DFT results

Compound; Case; Method; Remark; Result
reaction Al(CH3CH(CH2)CH3)2(N(CH3)2)* → Al(CH3CH(CH2)CH3)2* + N(CH3)2* on Al-terminated Al3Ti(110); -; rev-vdW-DF2; this method missed its lab check; "forward activation barrier from the adsorbed reactant 0.83 eV; TS energy vs. gas-phase reactant -1.04 eV"
the reaction CCHCHCC* → CHCHC* + C2* on Ru(10-15); -; RPBE//rev-vdW-DF2; -; forward activation barrier from the adsorbed reactant 0.97 eV
decomposition of surface-bound HCOOH to surface-bound HCOO and H on Rh(111) with 4.0 coadsorbed CH₃C per nm²; surface cell area 1.01 nm²; optB88-vdW//rev-vdW-DF2; the same calculation in rev-vdW-DF2 missed its lab check on clean surfaces' barriers; "forward activation barrier from the adsorbed reactant 0.25 eV; transition-state energy relative to the separately adsorbed products 0.89 eV; ΔΔE_TS (covered − clean, each vs. gas phase) -0.20 eV"
the reaction SiCl2OC(CH3)(CHC(CH3)(O))* → SiClOC(CH3)(CHC(CH3)(O))* + Cl* on Co/Si-terminated CoSi(100); -; RPBE//rev-vdW-DF2; the top lies below the separated reactants or products; forward activation barrier from the adsorbed reactant 0.39 eV
the reaction CNH2* → CNH* + H* on Al/Ni-terminated NiAl(110); -; rev-vdW-DF2; this method missed its lab check; forward activation barrier from the adsorbed reactant 1.28 eV
reaction SiCl* → Cl* + Si* on Si-terminated C49-TiSi2(021) (axes a < c < b); -; RPBE//rev-vdW-DF2; -; forward activation barrier from the adsorbed reactant 0.78 eV
reaction CoCp(CO)2* → Co(cyclo[CCHCHCHCH])(CO)2* + H* on Al/Co-terminated CoAl(110); -; RPBE//rev-vdW-DF2; "the program warned about an electronic state; it probably has a faster way to split"; forward activation barrier from the adsorbed reactant 0.60 eV
reaction IrF* → Ir* + F* on Ir(211) precovered with 5.5 F per nm²; surface cell area 1.09 nm²; r2SCAN+rVV10//rev-vdW-DF2; "the same calculation in rev-vdW-DF2 missed its lab check on clean surfaces' barriers; the barrier may be too high, as the path starts above the reactants' lowest state"; "forward activation barrier from the adsorbed reactant 1.20 eV; ΔΔE_TS (covered − clean, each vs. gas phase) 1.20 eV"
dissociation of adsorbed SiClCH₃ into adsorbed SiCH₃ and an adsorbed Cl atom on Si-terminated IrSi(011) (axes b < a < c); -; rev-vdW-DF2; this method missed its lab check; forward activation barrier from the adsorbed reactant 0.30 eV
the reaction NHN* → NH* + N* on Mo(110); -; r2SCAN+rVV10//rev-vdW-DF2; the same calculation in rev-vdW-DF2 missed its lab check; forward activation barrier from the adsorbed reactant 0.36 eV
Ni(PF₃)₄* → Ni(PF₃)₃* + PF₃* on Ni/Si-terminated NiSi(111); -; optB88-vdW//rev-vdW-DF2; the same calculation in rev-vdW-DF2 missed its lab check; "forward activation barrier from the adsorbed reactant 0.91 eV; TS energy vs. gas-phase reactant 0.18 eV"
CHCHCHCC(a) → CHCHCH(a) + C2(a), θ-CuAl₂(001), Al termination; -; RPBE//rev-vdW-DF2; -; forward activation barrier from the adsorbed reactant 0.94 eV
loss of one H atom from adsorbed CH₃C to the surface, forming CH₂C* and H*, on Si-terminated NiSi₂(111); -; rev-vdW-DF2; this method missed its lab check; forward activation barrier from the adsorbed reactant 0.97 eV
dissociation of adsorbed CH₃C(C)(CH₃)NH₂ into adsorbed CH₃C(C)(CH₂)NH₂ and H on Co(0001); -; RPBE//rev-vdW-DF2; the barrier may be too low, as DFT didn't follow the whole path; forward activation barrier from the adsorbed reactant 1.43 eV
MoO₂Cl* → MoO₂* + Cl* on the Mo/N-terminated β-Mo₂N(001) surface; -; rev-vdW-DF2; this method missed its lab check; forward activation barrier from the adsorbed reactant 0.51 eV
the reaction Ti(CH3CH(CH3)OH)(CH3CH(CH3)O)3N* → Ti(CH3CH(CH3)O)3N* + CH3CH(CH3)OH* on N/Ti-terminated TiN(100); -; r2SCAN+rVV10//rev-vdW-DF2; the same calculation in rev-vdW-DF2 missed its lab check; forward activation barrier from the adsorbed reactant 0.56 eV